Compound	Space group	Theory	Remark	Electron effective mass [electron masses]
InAl3AsSb3	R3m	HSE06	-	0.09
Mg4S2SeTe	Cm	r²SCAN	-	0.27
CsRbV2N4	F-43m	GGA-PBEsol	-	0.21
SrCaOTe	P6_3mc	r2SCAN+D3(BJ)-ATM	-	0.38
Sr6As3P	Cm	r²SCAN	doubtful: it relaxed to a cell whose proportions differ from the given one's by over 8%	0.66
BeAuVO4	I-4	GGA-PBEsol	doubtful	1.05
ZrGeO4	C2/m	TM	-	0.54
K2InCl5	C2	GGA-PBEsol	-	0.67
CuAgCl2	P-4m2	MGGAC	-	0.30
Ca4Ta2O9	P6_3/m	r2SCAN+D3(BJ)-ATM	-	1.47
Rb2TlTaSe4	I-42m	GGA-PBEsol	-	0.99
LiSc2TaO6	R3	WC	doubtful	3.19
MgZn3W4O16	P2	r2SCAN+D3(BJ)-ATM	-	1.50
CsYIn2Br6	R3	r²SCAN	-	2.47
HfZrRh2As2	P-4m2	PBEsol+U	-	0.44
In2ScAsS3	Cm	GGA-PBEsol	-	0.18
In3Ga5P2As6	R3m	HSE06	-	0.06
Ag2SnSeTe2	Cmc2_1	HISS	-	0.11
RbAlAsH	P3m1	r²SCAN	-	0.20
Na4Ba3SrAs4	P-43m	GGA-PBEsol	-	0.19
HfTiN2O	I4mm	SCAN+rVV10	doubtful	0.35
MgYNO	Pmc2_1	GGA-PBEsol	-	0.30
LaIn2BiTe2S2	P2/m	LMBJ	-	0.14
BaLaCuS2Te	Cmcm	r²SCAN	-	0.75
CdSb2	Pna2_1	GAM	-	0.12
Sn2Ge2STe3	Pm	rVV10	-	0.22
TlGaCl2F4	C2/m	r²SCAN	-	0.65
CsMgCuSe2	Cmme	HSE06	-	0.39
Ag2WSe4	I-42m	SCAN	-	1.23
Ag5InF8	C2/m	r²SCAN	-	0.49
CdMg4S2Se3	Imm2	HSE06	-	0.22
AgAlCl3Br	P1	mTASK	-	0.71